First-principles data

| compound | space group | method | cell volume per atom [Å3/atom] |
|---|---|---|---|
| Al<sub>4</sub>ZrHf | F-43m, no. 216 | MS-B86bl | 17.5 |